{"formula": "Hf2Mo4Ga3C3", "sg": "C2/c, No. 15", "xc": "r2SCAN", "cell volume per atom [Å³/atom]": 14.0}